Crystal & Space group & System & Functional & Remark & Electron drift velocity at 70 kV/cm [10⁷ cm/s] & Average electron energy at 70 kV/cm [eV] & Transient electron drift velocity averaged over the initial 50 nm at 70 kV/cm [10⁷ cm/s] & MC-simulated electron mobility μ$_{n}$ along the applied field [cm² V⁻¹ s⁻¹] \\
\hline
As$_{2}$GeK$_{2}$ & Ibam & bands: hse06, direction: fastest, kelvin: 300, field: 70, length: 50, deformation: 0.5 & ensemble Monte Carlo (on r2SCAN's valleys corrected by HSE06, with an input set by hand) & with an input chosen by hand, with couplings borrowed from higher states & 0.11 & 0.0415 & 0.11 & 16 \\